Formula	System	Functional	Remark	Energy of molecular adsorption, with negative values meaning bound [eV]
clean (110) surface of tungsten	tricarbonyl(trimethylenemethane)ruthenium adsorbed on a full inhibitor layer of butanethiol (bound by BuSH → C4H9S* + ½ H2; 6.1 per nm²), 1.48 nm² cell	rev-vdW-DF2//r²SCAN+rVV10	not checked against measurements	-0.26
ZnO(0001) (wurtzite, hydroxylated, bridging OH 5.6/nm²)	HfCl4 adsorbed on a full inhibitor layer of aniline (bound by aniline + OH* → C6H6N* + H2O; 4.9 per nm²), less one molecule per cell,, 1.44 nm² cell	HSE06-D3(BJ)//r²SCAN+rVV10	not checked against measurements; the polar slab has an unscreened field	-0.72
amorphous HfO2 with 6.7 OH per nm²	tetrakis(dimethylamido)hafnium adsorbed on a full inhibitor layer of butyl(dimethylamino)dimethylsilane (bound by SiMe2(nBu)(NMe2) + H* → SiC6H15* + C2H7N; 2.5 per nm²), less one molecule per cell,, 1.19 nm² cell	HSE06-D3(BJ)//r²SCAN+rVV10	not checked against measurements; includes a rearrangement of the surface; one patch of a glass that a learned potential made	-0.65
Si(100)-(2×1), with one H on each dimer atom, carrying the product of MoOCl4 → MoOCl3* + Cl* (opening one of the surface's Si-Si bonds)	H2 adsorbed, 1.18 nm² cell	r²SCAN+rVV10	not checked against measurements; the precursor's own reaction is doubtful	-0.05